DFT results

| Crystal | Space group | Method | Result |
|---|---|---|---|
| Ba2TaMo3P4 | P42/mcm, No. 132 | PBE | formation enthalpy -0.72 eV atom⁻¹ |
| aluminum deposited at 0.5 monolayers per second on the (100) face of aluminum at 285 K and −2% strain | - | PBE | surface diffusion barrier on terraces 0.508 eV; Ea for step descent 0.563 eV |
| ThUAl4 | F-43m, No. 216 | PBE | max. atomic moment 2.37 μB; μ0M 0.00 T; magnitude of the spin polarization at the Fermi level 0.0 %; energy advantage of parallel spin alignment over the best alternative arrangement -15 meV per magnetic atom |
| L10 PtZn(101) | - | PBE | workfunction 4.95 eV |